Within r2SCAN+rVV10, Ba2ZnBi3 (Pmm2) is found to have a volume-normalized absorption cross section of a small nanosphere in water (400–700 nm) of 13 μm²/μm³ and a volume-normalized absorption cross section of a small nanosphere in water (700–1350 nm) of 4.1 μm²/μm³.
YB (Cmcm) was studied in r2SCAN+rVV10, where its volume-normalized absorption cross section of a small nanosphere in water (400–700 nm) equals 27 μm²/μm³ and its volume-normalized absorption cross section of a small nanosphere in water (700–1350 nm) equals 8.8 μm²/μm³.
Within DFT (r2SCAN), Ti2Ta3Rh (C2/m) is found to have a volume-normalized absorption cross section of a small nanosphere in water (400–700 nm) of 14 μm²/μm³ and a volume-normalized absorption cross section of a small nanosphere in water (700–1350 nm) of 3.7 μm²/μm³.
Within DFT (r2SCAN), YSc3Ni2 (C2/m) is found to have a volume-normalized absorption cross section of a small nanosphere in water (400–700 nm) of 18 μm²/μm³ and a volume-normalized absorption cross section of a small nanosphere in water (700–1350 nm) of 6.3 μm²/μm³.
Within DFT (r2SCAN), Sr2AlRhO6 (Fm-3m) is found to have a volume-normalized absorption cross section of a small nanosphere in water (400–700 nm) of 9.0 μm²/μm³ and a volume-normalized absorption cross section of a small nanosphere in water (700–1350 nm) of 19 μm²/μm³.
Within DFT (r2SCAN), CaAg2Ga6 (Immm) is found to have a volume-normalized absorption cross section of a small nanosphere in water (400–700 nm) of 10 μm²/μm³ and a volume-normalized absorption cross section of a small nanosphere in water (700–1350 nm) of 5.0 μm²/μm³.
Within DFT (r2SCAN), Sc6As3TeSe2 (C2/m) is found to have a volume-normalized absorption cross section of a small nanosphere in water (400–700 nm) of 12 μm²/μm³ and a volume-normalized absorption cross section of a small nanosphere in water (700–1350 nm) of 14 μm²/μm³.
Within DFT (r2SCAN), La2Ni4GeAs3 (P-4m2) is found to have a volume-normalized absorption cross section of a small nanosphere in water (400–700 nm) of 17 μm²/μm³ and a volume-normalized absorption cross section of a small nanosphere in water (700–1350 nm) of 8.0 μm²/μm³.
Fr2CrBr4 (I4/mmm) was studied in r2SCAN+U+rVV10, where its volume-normalized absorption cross section of a small nanosphere in water (400–700 nm) equals 0.69 μm²/μm³ and its volume-normalized absorption cross section of a small nanosphere in water (700–1350 nm) equals 6.1 μm²/μm³.
La2Ni4AgGe3 (P-4m2) was studied in DFT (r2SCAN), where its volume-normalized absorption cross section of a small nanosphere in water (400–700 nm) equals 21 μm²/μm³ and its volume-normalized absorption cross section of a small nanosphere in water (700–1350 nm) equals 7.1 μm²/μm³.
TaPd2Cu (I4/mmm) was studied in DFT (r2SCAN), where its volume-normalized absorption cross section of a small nanosphere in water (400–700 nm) equals 9.0 μm²/μm³ and its volume-normalized absorption cross section of a small nanosphere in water (700–1350 nm) equals 4.4 μm²/μm³.
NiPd3As8 (R-3) was studied in DFT (r2SCAN), where its volume-normalized absorption cross section of a small nanosphere in water (400–700 nm) equals 8.3 μm²/μm³ and its volume-normalized absorption cross section of a small nanosphere in water (700–1350 nm) equals 2.7 μm²/μm³.
Within DFT (r2SCAN), MgHfPd (P4/nmm) is found to have a volume-normalized absorption cross section of a small nanosphere in water (400–700 nm) of 14 μm²/μm³ and a volume-normalized absorption cross section of a small nanosphere in water (700–1350 nm) of 6.9 μm²/μm³.
Within DFT (r2SCAN), Zr2TiInC (P4/mmm) is found to have a volume-normalized absorption cross section of a small nanosphere in water (400–700 nm) of 9.8 μm²/μm³ and a volume-normalized absorption cross section of a small nanosphere in water (700–1350 nm) of 4.7 μm²/μm³.
Within r2SCAN+rVV10, LaPdSb2 (P4/nmm) is found to have a volume-normalized absorption cross section of a small nanosphere in water (400–700 nm) of 20 μm²/μm³ and a volume-normalized absorption cross section of a small nanosphere in water (700–1350 nm) of 6.4 μm²/μm³.
HfTaSi2As2 (P4mm) was studied in DFT (r2SCAN), where its volume-normalized absorption cross section of a small nanosphere in water (400–700 nm) equals 7.4 μm²/μm³ and its volume-normalized absorption cross section of a small nanosphere in water (700–1350 nm) equals 5.7 μm²/μm³.